First-principles data

compound; space group; measured; functional; formation energy per atom [eV per atom]
In3SbTe3; I4132; -; r²SCAN+rVV10; -0.22
AgPb4; Ccce; -; DFT-r2SCAN; 0.05
PrPt2; Fd-3m; -; DFT-r2SCAN; -1.12
Sr2MnZn2As2O2; I4/mmm; -; DFT-r2SCAN; -1.57
DyYO3; C2; -; DFT-r2SCAN; -3.89
LaGeH; Cmcm; -; DFT-r2SCAN; -0.89
Pr6OsO12; R-3; -; DFT-r2SCAN; -3.12
Ho2AlS; Cmcm; -; r²SCAN+rVV10; -1.40
LaIn3; Pm-3m; formation enthalpy -49.94 kcal/mol, or -0.5414 eV/atom (AuCu3 type, 298 K, DTA); r²SCAN+rVV10; -0.60
ordered Mg0.5Cd0.5Se; I-42d; -; r²SCAN+rVV10; -1.09
ordered Sr0.75Ca0.25O; Pm-3m; -; DFT-HSE06; -2.79
ordered In0.5Ga1.5O3; Cm; -; DFT-HSE06; -1.86
MnAu; P4/mmm; -; DFT-r2SCAN; -0.35
PtTe5; P2/m; -; r²SCAN+rVV10; -0.17
Ra3Al3N5; C2/c; -; DFT-r2SCAN; -1.07
Nd5AsS5; C2/m; -; DFT-r2SCAN; -2.24